{"compound": "Al3RhTi2", "space_group": "P3m1", "method": "PET-OMAD-S (machine-learned potential)", "remark": "without LO-TO splitting", "ω_max(Γ) [cm⁻¹]": 374}
{"compound": "In2SeTe", "space_group": "P-6m2", "method": "r2SCAN+D3(BJ)", "remark": "without LO-TO splitting", "ω_max(Γ) [cm⁻¹]": 215}
{"compound": "BePb3S2Te2", "space_group": "R3m", "method": "PET-OMat-S (machine-learned potential)", "remark": "without LO-TO splitting", "ω_max(Γ) [cm⁻¹]": 485}
{"compound": "Tl2TiBr6", "space_group": "C2/m", "method": "r²SCAN", "remark": "without LO-TO splitting", "ω_max(Γ) [cm⁻¹]": 250}
{"compound": "YNbO4", "space_group": "I41/amd", "method": "PET-MAD-S 1.6+D3(BJ) (machine-learned potential)", "remark": "without LO-TO splitting", "ω_max(Γ) [cm⁻¹]": 898, "experiment": "YNbO4 (M fergusonite (monoclinic), C2/c): highest zone-centre phonon 815 cm⁻¹ (powder, Raman-active modes only, Raman spectroscopy)"}
{"compound": "CuFe2IO6", "space_group": "R3", "method": "HSE", "remark": "without LO-TO splitting", "ω_max(Γ) [cm⁻¹]": 714}
{"compound": "Be2GeP4Sn", "space_group": "I-4", "method": "HSE", "remark": "without LO-TO splitting", "ω_max(Γ) [cm⁻¹]": 610}
{"compound": "rubidium hydrosulfide (RbHS)", "space_group": "P2_1/m", "system": "+1.5% biaxial strain parallel to (010)", "method": "r2SCAN+D3(BJ)-ATM", "remark": "without LO-TO splitting", "ω_max(Γ) [cm⁻¹]": 2658}